Cu5Pd2O8 in Immm, no. 71 / DFT (r2SCAN) / magnetic moment per atom: 0.07 μ_B/atom
CdCoTc2O6 in R3 / r²SCAN+U / magnetic moment per atom: 0.30 μ_B/atom
Ti4CuP3 in P-31m, no. 162 / DFT (PBEsol) / magnetic moment per atom: 0.00 μ_B/atom
Si3B4O12 in P1, no. 1 / DFT (PBE) / magnetic moment per atom: 0.00 μ_B/atom
LaAgAs2 in Pnma, no. 62 / DFT (r2SCAN) / magnetic moment per atom: 0.00 μ_B/atom
NaLuO2 in P63/mmc, no. 194 / DFT (r2SCAN) / magnetic moment per atom: 0.00 μ_B/atom
LiRhSi in Pnma / DFT (r2SCAN) / magnetic moment per atom: 0.00 μ_B/atom
SrCuF4 in I4/mcm / DFT (r2SCAN) / magnetic moment per atom: 0.00 μ_B/atom
LuAlO3 in P63/mmc, no. 194 / hybrid DFT (HSE06) / magnetic moment per atom: 0.00 μ_B/atom
CuTe2Cl in Pcca, no. 54 / r²SCAN+rVV10 / magnetic moment per atom: 0.00 μ_B/atom
PbThO3 in P4/nmm / DFT (r2SCAN) / magnetic moment per atom: 0.00 μ_B/atom
NaPbTiOsO6 in F-43m / r²SCAN+rVV10 / magnetic moment per atom: 0.00 μ_B/atom
Ca4Pt5Au3 in P2/m, no. 10 / DFT (r2SCAN) / magnetic moment per atom: 0.00 μ_B/atom
Mg3Zn3N4 in P3m1, no. 156 / hybrid DFT (HSE06) / magnetic moment per atom: 0.00 μ_B/atom
LiCa2Ag in Fm-3m, no. 225 / DFT (PBE) / magnetic moment per atom: 0.00 μ_B/atom
Ba4Zr4Te3Se9 in Pm, no. 6 / r²SCAN+D3 / magnetic moment per atom: 0.00 μ_B/atom
Ba2AuAlGe2 in Pmma, no. 51 / DFT (PBE) / magnetic moment per atom: 0.00 μ_B/atom
KYMgTe3 in Cmcm, no. 63 / DFT (r2SCAN) / magnetic moment per atom: 0.00 μ_B/atom
Na4Mn4P3N in C2/m, no. 12 / DFT (r2SCAN) / magnetic moment per atom: 0.00 μ_B/atom
SiP2 in P-3m1, no. 164 / r²SCAN+rVV10 / magnetic moment per atom: 0.00 μ_B/atom
PbZnIn2Se4 in Cmc21 / r²SCAN+rVV10 / magnetic moment per atom: 0.00 μ_B/atom
PbTiGeO5 in Aem2 / DFT (r2SCAN) / magnetic moment per atom: 0.00 μ_B/atom
Co2Ga2O5 in C2/m / r²SCAN+U / magnetic moment per atom: 0.00 μ_B/atom
PdSb2 in I4/mmm, no. 139 / DFT (r2SCAN) / magnetic moment per atom: 0.00 μ_B/atom